Simulation summary

We ran r2SCAN on Mg2Ni3Al (P6_3/mmc) and found that its imaginary part of the interband dielectric function at 0.5 eV is 66, its imaginary part of the interband dielectric function at 0.75 eV is 53, its imaginary part of the interband dielectric function at 1 eV is 39, its imaginary part of the interband dielectric function at 1.25 eV is 30, its imaginary part of the interband dielectric function at 1.5 eV is 23 and its imaginary part of the interband dielectric function at 2 eV is 16.
When KCuZrTe2S (Cmcm) is calculated with r2SCAN+rVV10, the imaginary part of the interband dielectric function at 3 eV is 4.4 and the imaginary part of the interband dielectric function at 5 eV is 6.7.
We ran r2SCAN on Ca3NiZn3 (C2/m) and found that its imaginary part of the interband dielectric function at 3 eV is 5.4 and its imaginary part of the interband dielectric function at 5 eV is 2.9.
When Ca3Ag2Zn4 (C2/m) is calculated with r2SCAN, the imaginary part of the interband dielectric function at 3 eV is 4.1 and the imaginary part of the interband dielectric function at 5 eV is 3.9.
When LaMgCu2Si2 (P-3m1) is calculated with r2SCAN, the imaginary part of the interband dielectric function at 3 eV is 14 and the imaginary part of the interband dielectric function at 5 eV is 9.0.
We ran r2SCAN on ScNiRuZn (F-43m) and found that its imaginary part of the interband dielectric function at 3 eV is 17 and its imaginary part of the interband dielectric function at 5 eV is 8.5.
When Hf2MnAu (P4/mmm) is calculated with r2SCAN, the imaginary part of the interband dielectric function at 3 eV is 11 and the imaginary part of the interband dielectric function at 5 eV is 9.3.
We ran r2SCAN on NiGa2 (I4/mmm) and found that its imaginary part of the interband dielectric function at 0.5 eV is 43, its imaginary part of the interband dielectric function at 0.75 eV is 29, its imaginary part of the interband dielectric function at 1 eV is 12, its imaginary part of the interband dielectric function at 1.25 eV is 13, its imaginary part of the interband dielectric function at 1.5 eV is 15 and its imaginary part of the interband dielectric function at 2 eV is 17.
When Ti2InC (R-3m) is calculated with r2SCAN, the imaginary part of the interband dielectric function at 0.5 eV is 27, the imaginary part of the interband dielectric function at 0.75 eV is 34, the imaginary part of the interband dielectric function at 1 eV is 30, the imaginary part of the interband dielectric function at 1.25 eV is 20, the imaginary part of the interband dielectric function at 1.5 eV is 20 and the imaginary part of the interband dielectric function at 2 eV is 21.
We ran r2SCAN on ScCuAl (P-62m) and found that its imaginary part of the interband dielectric function at 0.5 eV is 24, its imaginary part of the interband dielectric function at 0.75 eV is 59, its imaginary part of the interband dielectric function at 1 eV is 40, its imaginary part of the interband dielectric function at 1.25 eV is 36, its imaginary part of the interband dielectric function at 1.5 eV is 27 and its imaginary part of the interband dielectric function at 2 eV is 18.
When SrPdAgZn (R3m) is calculated with r2SCAN, the imaginary part of the interband dielectric function at 3 eV is 5.7 and the imaginary part of the interband dielectric function at 5 eV is 3.0.
When Y6Ag16Al7 (Fm-3m) is calculated with r2SCAN, the imaginary part of the interband dielectric function at 3 eV is 7.4 and the imaginary part of the interband dielectric function at 5 eV is 6.2.
When NiSn (P6_3/mmc) is calculated with r2SCAN, the imaginary part of the interband dielectric function at 0.5 eV is 21, the imaginary part of the interband dielectric function at 0.75 eV is 31, the imaginary part of the interband dielectric function at 1 eV is 21, the imaginary part of the interband dielectric function at 1.25 eV is 12, the imaginary part of the interband dielectric function at 1.5 eV is 9.0 and the imaginary part of the interband dielectric function at 2 eV is 15.
We ran r2SCAN+rVV10 on Y6Ge2SiSe3 (C2/m) and found that its imaginary part of the interband dielectric function at 3 eV is 8.1 and its imaginary part of the interband dielectric function at 5 eV is 7.3.
We ran r2SCAN on ZrTaZn6 (P4/mmm) and found that its imaginary part of the interband dielectric function at 3 eV is 12 and its imaginary part of the interband dielectric function at 5 eV is 13.
We ran r2SCAN on ZrIr2 (I4_1/amd) and found that its imaginary part of the interband dielectric function at 0.5 eV is 69, its imaginary part of the interband dielectric function at 0.75 eV is 31, its imaginary part of the interband dielectric function at 1 eV is 30, its imaginary part of the interband dielectric function at 1.25 eV is 24, its imaginary part of the interband dielectric function at 1.5 eV is 20 and its imaginary part of the interband dielectric function at 2 eV is 31.
When In3Te4 (C2/m) is calculated with r2SCAN+rVV10, the imaginary part of the interband dielectric function at 0.5 eV is 8.2, the imaginary part of the interband dielectric function at 0.75 eV is 5.8, the imaginary part of the interband dielectric function at 1 eV is 9.2, the imaginary part of the interband dielectric function at 1.25 eV is 12, the imaginary part of the interband dielectric function at 1.5 eV is 15 and the imaginary part of the interband dielectric function at 2 eV is 12.
When BaPd4Si4 (I4/m) is calculated with r2SCAN, the imaginary part of the interband dielectric function at 0.5 eV is 25, the imaginary part of the interband dielectric function at 0.75 eV is 18, the imaginary part of the interband dielectric function at 1 eV is 11, the imaginary part of the interband dielectric function at 1.25 eV is 11, the imaginary part of the interband dielectric function at 1.5 eV is 12 and the imaginary part of the interband dielectric function at 2 eV is 19.
When BaTiSe3 (Cmc21) is calculated with r2SCAN+rVV10, the imaginary part of the interband dielectric function at 0.5 eV is 4.9, the imaginary part of the interband dielectric function at 0.75 eV is 14, the imaginary part of the interband dielectric function at 1 eV is 5.0, the imaginary part of the interband dielectric function at 1.25 eV is 3.3, the imaginary part of the interband dielectric function at 1.5 eV is 4.0 and the imaginary part of the interband dielectric function at 2 eV is 9.1.
When MgCo4Sn6 (I-42m) is calculated with r2SCAN, the imaginary part of the interband dielectric function at 0.5 eV is 24, the imaginary part of the interband dielectric function at 0.75 eV is 13, the imaginary part of the interband dielectric function at 1 eV is 15, the imaginary part of the interband dielectric function at 1.25 eV is 16, the imaginary part of the interband dielectric function at 1.5 eV is 16 and the imaginary part of the interband dielectric function at 2 eV is 19.
When Ba2Pd6GeTe (C2/m) is calculated with r2SCAN, the imaginary part of the interband dielectric function at 0.5 eV is 28, the imaginary part of the interband dielectric function at 0.75 eV is 27, the imaginary part of the interband dielectric function at 1 eV is 19, the imaginary part of the interband dielectric function at 1.25 eV is 16, the imaginary part of the interband dielectric function at 1.5 eV is 16 and the imaginary part of the interband dielectric function at 2 eV is 17.
We ran r2SCAN on MgZn2Ga (Cmcm) and found that its imaginary part of the interband dielectric function at 0.5 eV is 32, its imaginary part of the interband dielectric function at 0.75 eV is 29, its imaginary part of the interband dielectric function at 1 eV is 59, its imaginary part of the interband dielectric function at 1.25 eV is 60, its imaginary part of the interband dielectric function at 1.5 eV is 42 and its imaginary part of the interband dielectric function at 2 eV is 48.
When Ni6GaB2 (Immm) is calculated with r2SCAN, the imaginary part of the interband dielectric function at 3 eV is 9.4 and the imaginary part of the interband dielectric function at 5 eV is 7.5.
When Pd6AgAu5 (P2/m) is calculated with r2SCAN, the imaginary part of the interband dielectric function at 0.5 eV is 30, the imaginary part of the interband dielectric function at 0.75 eV is 29, the imaginary part of the interband dielectric function at 1 eV is 25, the imaginary part of the interband dielectric function at 1.25 eV is 22, the imaginary part of the interband dielectric function at 1.5 eV is 19 and the imaginary part of the interband dielectric function at 2 eV is 15.